First-principles data

compound; space group; theory; net magnetization [μB/atom]
tetragonal Ba8SiO6; I4/mmm, no. 139; DFT-r2SCAN; 0.00
hexagonal Hf4Sn2N3; P-6m2, no. 187; DFT-r2SCAN; 0.00
ilmenite-type zinc metagermanate; R-3, no. 148; r2SCANh; 0.00
Zr3Ga2; P4/mbm; DFT-r2SCAN; 0.00
orthorhombic LiCdTeCl; I212121, no. 24; r2SCAN+rVV10; 0.00
monoclinic lanthanum tritelluride; P21/m, no. 11; r2SCAN+D4; 0.00
orthorhombic CaHf2N3; Immm, no. 71; r2SCAN+rVV10; 0.00
Ba2BiSbO6; R-3; DFT-r2SCAN; 0.00